Simulation summary

Formula & System & Theory & Mean travel of the anions relative to the cations [Å] & Effective charge of an anion over its travel [e] \\
\hline
HfO₂ (polar orthorhombic, No. 29) doped with Si and Sn on 3.12% and 3.12% of the cation sites respectively & stress-free, single Hf₃₀SiSnO₆₄ special quasirandom structure, collective polarization reversal through the Pbcm intermediate with oxygen crossing the cation planes & r²SCAN+rVV10 & 0.748 & -2.05 \\